First-principles data

1. KRbAuBr3I [Pm]: r2SCAN E_form -1.29 eV per atom
2. BaSrCrTaO6 [F-43m]: PBEsol (remark: not the ground state) E_form -2.87 eV per atom
3. SnSi2Ge3 [Imm2, orthorhombic]: r2SCAN+rVV10 E_form 0.05 eV per atom
4. Ga2Se2S3 [C2/m]: r2SCAN+D3(BJ) E_form -0.50 eV per atom
5. Sr4Bi2O [I4/mmm, tetragonal]: HSE06 E_form -1.60 eV per atom
6. TiNb2AlC2 [P63/mmc]: optPBE-vdW E_form -0.74 eV per atom
7. WNi2Au [P4/mmm, tetragonal]: r2SCAN E_form 0.07 eV per atom
8. Ag2GeSeTe [P21/m]: PBEsol E_form -0.04 eV per atom
9. Sr2GeO4 [P21/m, monoclinic]: HSE06 (remark: doubtful: it includes the strain energy of another functional's geometry) E_form -2.51 eV per atom
10. MgCdHg2Te4 [P-42m]: LDA E_form -0.32 eV per atom
11. Hf2Te2SeS7 [P1]: HSE06+D3(BJ) E_form -0.92 eV per atom
12. In2Ga3BSb6 [Pmm2, orthorhombic]: AM05 E_form 0.07 eV per atom
13. Mn4AlC [I422, tetragonal]: SevenNet-l3i5 (machine-learned potential) E_form 0.19 eV per atom
14. WMoSSe3 [Pmn21]: r2SCAN (remark: doubtful: it includes the strain energy of another functional's geometry) E_form -0.75 eV per atom
15. FeCu3 [P4/mmm, tetragonal]: HSE06 E_form 0.11 eV per atom
16. V4C3 [Cmmm, orthorhombic]: HSE06 (remark: doubtful: it includes the strain energy of another functional's geometry) E_form -0.64 eV per atom
17. BaHfSb2O8 [P-3m1, trigonal]: SevenNet-0 (machine-learned potential) E_form -2.11 eV per atom
18. Ti4NiCu3 [P4mm, tetragonal]: rMS-RPBEl E_form -0.20 eV per atom
19. LuSc3Zn2In2 [I4mm, tetragonal]: PBEsol E_form -0.44 eV per atom
20. NbVRuC [P-6m2, hexagonal]: SCAN+rVV10 E_form -0.40 eV per atom
21. V2PtSi2 [Immm]: LDA E_form -0.51 eV per atom
22. Ba2MgCdGa6 [C222]: OFR2 E_form -0.44 eV per atom
23. BaSc2Mg [Fm-3m]: HSE06 E_form 0.39 eV per atom
24. Ag4CaSb2 [R-3m, rhombohedral]: r2SCAN E_form -0.32 eV per atom
25. GaAlSe3 [Cmc21]: HSE06+D3(BJ) E_form -0.84 eV per atom
26. Cu2CdSiSe2Te2 [Fmm2, orthorhombic]: r2SCAN E_form -0.33 eV per atom
27. MgScCuTe3 [P21/m, monoclinic]: PET-OMat-S (machine-learned potential) E_form -0.75 eV per atom
28. MgZrZn2 [P4/mmm, tetragonal]: LDA (remark: doubtful: it includes the strain energy of another functional's geometry) E_form -0.20 eV per atom
29. Nb6CN5 [P-3m1, trigonal]: PET-OMat-S (machine-learned potential) E_form -0.87 eV per atom
30. InGa2BP4 [R3m, rhombohedral]: PBEsol E_form -0.12 eV per atom
31. MgGa2SiAs4 [I-42m, tetragonal]: PBEsol E_form -0.29 eV per atom
32. BeZn3STe3 [R3m]: r2SCAN E_form -0.59 eV per atom